Simulation summary

Task: estimate the DFT (PBEsol) result for Cr5Ge (Cmmm, No. 65).
Answer: volume per atom 11.5 Å³/atom

Q: What does DFT (PBEsol) give for MnCr2SnO6 (R3, No. 146)?
A: The volume per atom is 10.5 Å³/atom.